DFT results

According to RPBE on rescaled rev-vdW-DF2 geometries, Zr in place of one Si atom 4.2 Å below the Si-terminated MnP-type RhSi(011) surface (axes b < a < c) (remark: the same calculation in rev-vdW-DF2 missed its lab check on pure metals; a whole plane shifted sideways, so it may depend on the slab's size) has a substitution energy of Zr for Si relative to bulk Zr and bulk Si of 1.33 eV.